## Si(001) with an overlayer of SiO₂ (model 3), Si atom (bonded to 3 O at 1.55 to 1.56 Å; 0.0 Å from the defect's centre; 3.3 Å into the amorphous SiO2 from the interface) at a Si dangling bond (backed by three O) (charge +1; 3.3 Å into the amorphous SiO2 from the interface) in a stack
HSE06 hybrid DFT results
remark: one small model of the interface
q_IAO(Si) in the ground state: 1.93 e